Computed values

GGA-PBE run on Ba3SnO4, 2D slab (remark: doubtful) finished: conduction band minimum below the vacuum level = 2.94 eV
GGA-PBEsol run on CIPSe, 2D slab, uniaxial Δa/a_0 = -2%, with a the shortest lattice vector (remark: doubtful: the cell may not be fully relaxed) finished: conduction band minimum below the vacuum level = 4.36 eV
GGA-PBE run on indium monotelluride, 2D slab, in-plane ε_xx = ε_yy = +1% finished: conduction band minimum below the vacuum level = 4.19 eV
r²SCAN run on WMoS3Se, 2D slab, in-plane uniaxial ε = -0.8%, ⊥ shortest lattice translation (remark: doubtful) finished: conduction band minimum below the vacuum level = 4.25 eV
HSE run on antimony sulfide, 2D slab finished: conduction band minimum below the vacuum level = 4.53 eV
GGA-PBEsol run on sodium hexachloroniobate, 2D slab, in-plane ε_xx = ε_yy = +3% finished: conduction band minimum below the vacuum level = 5.35 eV
rSCAN run on ZrSSe, sheet, +2% biaxial strain in its plane (remark: doubtful) finished: conduction band minimum below the vacuum level = 5.03 eV
r²SCAN run on WSTe, 2D slab, in-plane ε_xx = ε_yy = -0.5% (remark: doubtful) finished: conduction band minimum below the vacuum level = 3.05 eV